{"formula": "Ruddlesden–Popper BaLa2In2O7(001) surface", "xc": "r2SCAN", "surface energy [J/m²]": 1.0}
{"formula": "hexagonal B1 Si3 Zr5(10-10) surface", "sg": "P63/mcm, hexagonal", "xc": "r2SCAN", "surface energy [J/m²]": 1.8}
{"formula": "Hf5Ge3B", "sg": "P63/mcm", "case": "(10-10) surface", "xc": "r2SCAN", "surface energy [J/m²]": 1.7}
{"formula": "monoclinic vanadium nitride (V32N3)", "sg": "P2/m, monoclinic", "case": "(20-3) facet", "xc": "r2SCAN", "surface energy [J/m²]": 2.7}
{"formula": "tetragonal iron aluminum boride (Fe5Al3B2)", "sg": "P4/mbm, tetragonal", "case": "(110) facet", "xc": "r2SCAN", "surface energy [J/m²]": 2.0}
{"formula": "LiMg3Rh2", "sg": "Fd-3m", "case": "(110) surface", "xc": "r2SCAN", "surface energy [J/m²]": 1.2}
{"formula": "hexagonal As1 Ta3 Te3(10-10) surface", "sg": "P63/m, hexagonal", "xc": "r2SCAN+rVV10", "surface energy [J/m²]": 0.9}
{"formula": "orthorhombic Zr-Cu-Sn compound ZrCuSn(210) surface", "sg": "Pnma, orthorhombic", "xc": "r2SCAN", "surface energy [J/m²]": 1.5}